gaseous Fe(cod), name: (1,5-cyclooctadiene)iron by ωB97X-D3(BJ) -> E_ZPE 4.932 eV